{"compound": "Pt2CoFe", "space_group": "I4/mmm, no. 139", "method": "r2SCAN", "site-projected magnetic moment of Fe [Bohr magnetons]": 3.38, "site-projected magnetic moment of Co [Bohr magnetons]": 2.13, "site-projected magnetic moment of Pt [Bohr magnetons]": 0.38}